With DD-r2SCAN, we obtain for C replacing O (CO) in monoclinic hafnia (O site, CN = 3 (Hf), d_avg = 2.08 Å, M = 0 μB (q = +4), 1 μB (q = +3), metastable at q = +4) (remark: it has rearranged away from the named sites; the host also self-traps holes; such values missed their lab check) a PL band width W(0 K) for hole capture by the +3 state of 0.57 eV. Calculations on Si on the N site paired with a N monovacancy (SiN–VN) in beta-silicon nitride in P6_3/m (N sites with 3 Si ligands, mean bond length 1.73 Å, and 3 Si ligands, mean bond length 1.74 Å, net spin moment 0 μB when the charge is 0 and 1 μB when it is -1, metastable geometry at charge -1) with HISS (remark: one charge is never the lowest (negative U); such values missed their lab check) yield an emission linewidth at 0 K for electron capture by the 0 charge state of 0.53 eV and a PL band width W(0 K) for hole capture by the -1 state of 0.54 eV. With HSE, we obtain for Ga replacing Si (GaSi) in 4H-silicon carbide in P6_3mc (at a hexagonal (h) Si lattice site, total spin moment 1 μB in the 0 charge state and 0 μB in the -1 charge state) (remark: such values missed their lab check) an emission linewidth at 0 K for electron capture by the 0 charge state of 0.38 eV. Calculations on an Au substitutional paired with an In substitutional (AuSi–InSi) in diamond cubic silicon in Fd-3m (total magnetization (μB): 2 for q = 0, 1 for q = -1) with r²SCAN (remark: the spin is unsure; a lower electronic state was found; such values missed their lab check) yield an emission linewidth at 0 K for electron capture by the 0 charge state of 0.05 eV and a PL band width W(0 K) for hole capture by the -1 state of 0.09 eV.